* fluorite-type lanthanum dihydride (space group Fm-3m): TPSS density of states within about 0.2 eV of the Fermi energy 0.305 states/eV per atom, mean Fermi speed 5.318 10⁵ m/s
* ScCr2Si2 (space group P2/c): GGA-PBE lattice constant a 5.040 Å, b 7.641 Å, unit-cell parameter c 7.449 Å, conventional unit-cell parameter β 90.10 °
* HgS (space group F-43m), on the lattice of HgSe: GGA-PBEsol shear modulus (VRH average) 18.28 GPa, Young's modulus (Voigt–Reuss–Hill average) 45.24 GPa, elastic tensor component C11 43.71 GPa, elastic tensor component C12 21.26 GPa, elastic tensor component C44 25.34 GPa, polycrystalline Poisson's ratio ν (Hill average) 0.238 [experimental value: unstrained HgS (cubic, F-43m): C12 62.2 GPa; unstrained HgS (β, F-43m): C11 81.3 GPa (300 K), C44 26.4 GPa (300 K)]
* Fe3AlH (space group Pm-3m), no spin: revPBE calculated energy gap 0.0 eV
* ordered Ge0.75Si0.25O2 (space group C2), +2% biaxial strain in the (001) plane: PET-MAD-S 1.6 (machine-learned potential) V/N 15 Å^3/atom
* InAgAu2Sn2 (space group Immm): GGA-PBE density of states within about 0.2 eV of the Fermi energy 0.424 states/eV per atom
* HfZrTaN3 (space group P3m1): GGA-PBEsol V/N 11 Å^3/atom
* WGeSiO6 (space group P2), -2% biaxial strain in the (001) plane: GGA-PBE lattice constant a 4.594 Å, b 6.324 Å, unit-cell parameter c 5.367 Å, D_calc 4.377 g/cm^3, avg. NN distance r_NN 1.700 Å, min. Si–1NN distance 1.633 Å